Simulation summary

1. glassy Hf17.3Al9.8Ta6.8O66.2: r2SCAN with HSE06's shift (remark: a learned potential made the glass) calculated Tauc optical gap 5.16 eV, RI at 633 nm 1.979
2. amorphous silicon zinc oxide (Si0.72Zn0.28O1.72): r2SCAN+rVV10 (remark: a learned potential made the glass) density ρ 2.830 g cm⁻³, Young's modulus 65.2 GPa, mean number of nearest neighbours around a cation 3.99, average bond distance 1.719 Å, ΔE_form -2.65 eV/atom
3. amorphous hafnium aluminum titanium oxide (Hf0.59Al0.3Ti0.11O1.85): r2SCAN+rVV10 (remark: a learned potential made the glass) density ρ 7.250 g cm⁻³, Young's modulus 143 GPa, mean number of nearest neighbours around a cation 5.75, average bond distance 2.019 Å, ΔE_form -3.54 eV/atom
4. amorphous Zr92La8 oxynitride with 42% N: r2SCAN with HSE06's shift (remark: a learned potential made the glass) calculated Tauc optical gap 3.16 eV, RI at 633 nm 2.515
5. a-IGTO (Sn:In:Ga = 45:32:23): r2SCAN with HSE06's shift (remark: a learned potential made the glass) RI at 633 nm 2.061
6. a-LaYON (34.9 at.% La, 9.3 at.% Y, 34.6 at.% O and 21.2 at.% N): r²SCAN (remark: a learned potential made the glass) static k value 25.4
7. a-IGZO (Zn:In:Ga = 45:39:16): r²SCAN (remark: a learned potential made the glass) static k value 16.0
8. amorphous tin gallium indium zinc oxide (Sn0.52Ga0.27In0.11Zn0.1O1.71): r2SCAN+rVV10 (remark: a learned potential made the glass) density ρ 6.245 g cm⁻³, Young's modulus 124 GPa, mean number of nearest neighbours around a cation 5.35, average bond distance 2.032 Å, ΔE_form -1.80 eV/atom
9. amorphous hafnium lanthanum zirconium oxide (Hf0.77La0.15Zr0.08O1.925): r2SCAN with HSE06's shift (remark: a learned potential made the glass) calculated Tauc optical gap 5.45 eV, RI at 633 nm 2.078
10. amorphous hafnium aluminum lanthanum niobium oxide (Hf0.41Al0.28La0.2Nb0.11O1.815): r²SCAN (remark: a learned potential made the glass) static k value 17.6
11. amorphous Ga22Ge5Te73: r2SCAN+rVV10 (remark: a learned potential made the glass) density ρ 5.442 g cm⁻³, Young's modulus 23.3 GPa, mean coordination 2.84, average bond distance 2.707 Å, ΔE_form -0.124 eV/atom
12. amorphous zinc germanium tin oxide (Zn0.71Ge0.19Sn0.1O1.29): r²SCAN (remark: a learned potential made the glass) static k value 12.1
13. a-Se-As-Sb (35 at.% As and 25 at.% Sb, balance Se): r2SCAN+D3 (remark: a learned potential made the glass) energy of formation per atom -0.0360 eV/atom
14. amorphous Co67P18Ti10B5: r²SCAN (remark: a learned potential made the glass) density ρ 7.559 g cm⁻³, average bond distance 2.491 Å, ΔE_form -0.234 eV/atom
15. a-Se-Te-Ge-In (30 at.% Te, 27 at.% Ge and 7 at.% In, balance Se): r2SCAN with HSE06's shift (remark: a learned potential made the glass; this method failed a lab check: Tauc gap, between like materials) calculated Tauc optical gap 0.825 eV
16. amorphous La49Hf26Ba25 oxynitride with 13% N: r2SCAN with HSE06's shift (remark: a learned potential made the glass) calculated Tauc optical gap 3.71 eV, RI at 633 nm 2.084